First-principles data

compound  space group  functional  lowest zone-centre optic mode frequency (negative when imaginary) [1/cm]
Pd5Zn  P-62m  GGA-PBEsol  92.88
As2 Ba1 Nb1 Rh1  I$\bar{4}$m2, tetragonal  GGA-PBEsol  66.31
MgZr2Rh  P4mm  GGA-PBEsol  128.7
SrCuMnTe3  P21/m  GGA-PBEsol  26.74
Al1 Ca1 Pt2 Si1  P4/nmm, tetragonal  GGA-PBEsol  56.85
Al6 Cu5 Rh1  Cmmm, orthorhombic  GGA-PBEsol  27.06
V4Ru3Co  P4/mmm  GGA-PBEsol  89.66
F6 Mg1 Mo1  C2/m, monoclinic  CHGNet 0.3.0+D3(BJ) (machine-learned potential)  64.30